DFT results

LaZn5 (P6/mmm, no. 191) was studied in PBE, where its density equals 7.00 g/cm³, its energy above competing phases equals 1 meV/atom, its cohesive energy equals 1.94 eV/atom and its states at Fermi level equals 0.38 per eV per atom.

Within r2SCAN+rVV10, Tl2HgTe4 (I-42d) (no spin) is found to have a density of 7.84 g/cm³ and a cohesive energy of 2.35 eV/atom.

AgAuF4 (I4/mcm) was studied in r2SCAN+rVV10, where its density equals 7.36 g/cm³, its energy above competing phases equals -80 meV/atom and its cohesive energy equals 3.05 eV/atom.

LiReO4 (F-43m, no. 216) was studied in r²SCAN, where its density equals 2.84 g/cm³, its energy above competing phases equals 21 meV/atom and its cohesive energy equals 5.39 eV/atom. Measurements on LiReO4 (phase not stated) find a density of 4.61 g/cm³.